DFT results

According to the removal of an element (r²SCAN+U, with a rival that only a learned potential relaxed), in part estimated by learned potentials, LiFe2P2O8 [Cm] has an E_hull of the fully Li-depleted phase (that phase excluded from the hull) of -23 meV per atom and an energy above the convex hull with all lithium removed of -23 meV per atom.